Simulation summary

We ran r2SCAN+rVV10 on a parallel bilayer of MoSi2N4 sliding from AbBcBbA BcCaCcB to AbBcBbA CaAbAaC stacking (at -2% biaxial strain, sites lettered from the bottom, anions in capitals) (remark: not checked against measurements) and found that its shear-type domain boundary energy (Frenkel-Kontorova) is 1.576 eV/nm, its tensile-type domain boundary energy (Frenkel-Kontorova) is 2.696 eV/nm and its tensile DW width (FK model) is 13.24 nm. When an antiparallel bilayer of Bi2Se3 sliding from AbCaB CbAcB to AbCaB AcBaC stacking (sites lettered from the bottom, anions in capitals) is calculated with r2SCAN+rVV10 (remark: not checked against measurements), the shear-type domain boundary energy (Frenkel-Kontorova) is 0.854 eV/nm, the tensile-type domain boundary energy (Frenkel-Kontorova) is 1.417 eV/nm and the tensile DW width (FK model) is 6.07 nm. When WSSe bilayer sliding from AbA BcB to AbA CaC stacking, lower layer S-W-Se and upper layer Se-W-S from the bottom (anion sites in capitals, lowest plane first, at a biaxial strain of +2%) is calculated with r2SCAN+rVV10 (remark: not checked against measurements), the shear-type domain boundary energy (Frenkel-Kontorova) is 0.858 eV/nm, the tensile-type domain boundary energy (Frenkel-Kontorova) is 1.368 eV/nm and the tensile DW width (FK model) is 6.96 nm. When a bilayer of MoSSe (S-Mo-Se from the bottom) on MoSSe (Se-Mo-S from the bottom) sliding from AbA BcB to AbA CaC stacking (under a vertical pressure of 2 GPa, sites lettered from the bottom, anions in capitals) is calculated with r2SCAN+rVV10 (remark: not checked against measurements), the shear-type domain boundary energy (Frenkel-Kontorova) is 1.214 eV/nm, the tensile-type domain boundary energy (Frenkel-Kontorova) is 1.966 eV/nm and the tensile DW width (FK model) is 4.87 nm. We ran optB86b-vdW on parallel bilayer WSi2N4 sliding AbBcBbA BcCaCcB → AbBcBbA CaAbAaC (sites lettered from the bottom, anions in capitals) (anion sites in capitals, lowest plane first, at a biaxial strain of +2%) (remark: not checked against measurements) and found that its shear-type domain boundary energy (Frenkel-Kontorova) is 1.649 eV/nm, its tensile-type domain boundary energy (Frenkel-Kontorova) is 2.687 eV/nm and its tensile DW width (FK model) is 11.07 nm. When a bilayer of GaSe-type GaInSe2 (Se-Ga-In-Se from the bottom) on GaSe-type GaInSe2 (Se-In-Ga-Se from the bottom) sliding from AbbA BccB to AbbA CaaC stacking (atomic planes listed from the bottom, A/B/C for anions and a/b/c for cations) is calculated with rev-vdW-DF2 (remark: not checked against measurements; sensitive to the choice of valence shells), the shear-type domain boundary energy (Frenkel-Kontorova) is 0.660 eV/nm, the tensile-type domain boundary energy (Frenkel-Kontorova) is 1.077 eV/nm and the tensile DW width (FK model) is 5.90 nm.